amorphous InGaZnO4 (cooled at 270 K/ps), Zn atom (neighbours O at 1.93, 1.96, 2.17 and 2.38 Å; H at 1.66 Å; nearest metal In at 2.65 Å; 1.66 Å from the defect) at an O vacancy holding one H (charge -1; as H on metal; the missing O was bonded to 1 In, 1 Ga and 1 Zn; nearest metals Zn at 1.6 Å, In at 2.0 Å, Ga at 2.5 Å, Zn at 3.1 Å and Zn at 3.5 Å) by HSE06 ΔSCF on r²SCAN geometries (remark: not checked against measurements; a learned potential made the glass; it may ionize in a larger cell; metals trap two of the electrons, and in HSE06 such forms are almost never as stable as charge +1; includes a lasting rearrangement of the glass; without the cell's charged background, about 0.2 eV higher per unit of positive charge) -> Zn 2p XPS binding energy shift vs. the mean over Zn atoms in the defect-free film 0.20 eV